Simulation summary

When a Ga atom (bonded to 4 O; 3.74 Å from the defect) at an O vacancy (charge +2; the missing O was bonded to 1 Ga and 2 Zn; nearest metals Zn at 2.2 Å, Ga at 2.3 Å, Zn at 2.5 Å, Zn at 3.1 Å and Ga at 3.7 Å) in InGaZnO4 (amorphous, low density, 5.53 g/cm³) is calculated with r2SCAN (remark: not checked against measurements; a learned potential made the glass; without the cell's charged background, about 0.2 eV higher per unit of positive charge; with the core hole its sign may differ), the initial-state ΔBE(Ga 1s) vs. the Ga mean in the defect-free film is 0.41 eV and the initial-state ΔBE(Ga 1s) vs. the same atom without the defect is 0.46 eV.